Ge₅Si₂C [P3m1, No. 156], (11-20) slab, 5.6 Å thick film
functional: DFT (r2SCAN)
work function: 4.87 eV

PbSbS₂Br [C2/m, No. 12], (100) slab, 6.8 Å thick film
functional: DFT (r2SCAN)
electron affinity: 4.77 eV

Al₂IrFe [Fm-3m, No. 225], (110) slab, 6.2 Å thick film
functional: DFT (PBEsol)
surface energy: 2.38 J/m2

WTaTe₄ [Pmn2₁, No. 31]
functional: DFT (r2SCAN)
density of states within about 0.4 eV of the Fermi level: 0.345 states/eV per atom

PbSn₃S₄ [Pm-3m, No. 221]
functional: vdW-DF2
shear modulus (Hill average): 25.68 GPa
Young's modulus (Hill average): 64.34 GPa
elastic constant C11: 98.93 GPa
elastic constant C12: 15.52 GPa
elastic constant C44: 18.37 GPa
Poisson's ratio (Hill average): 0.253

zinc-blende cadmium selenide, (110) slab, 12.9 Å thick film
functional: PBE+D3(BJ)
ionization energy: 5.65 eV
experiment: CdSe (wurtzite, P63mc): ionisation energy 6.62 eV ((110) face, photothreshold)

Sn₃AlWTi [Cc, No. 9]
functional: PET-OMAD-S (machine-learned potential)
bulk modulus: 104 GPa

CuPt-ordered InAlP2 [R3m], (11-20) surface, 4.0 Å film
functional: DFT (PBE)
surface energy: 0.55 J/m2

tantalum tetratelluride [P4/mcc, No. 124]
functional: PET-OMat-S (machine-learned potential)
shear modulus (Hill average): 10.76 GPa
Young's modulus (Hill average): 28.88 GPa
elastic constant C11: 38.67 GPa
elastic constant C12: 33.31 GPa
elastic constant C13: 6.77 GPa
elastic constant C33: 111.7 GPa

Cd3Hg2SeTe4 [I-4m2], (100) surface, 4.6 Å film
functional: DFT (PBE)
ionization energy: 5.24 eV

NaBiO2 [C2/c], (001) surface, 9.6 Å film
functional: DFT (PBEsol)
electron affinity: 2.74 eV

MoTi₃N₂ [Imm2, No. 44]
functional: DFT (PBE)
volume: 12.6 Å³/atom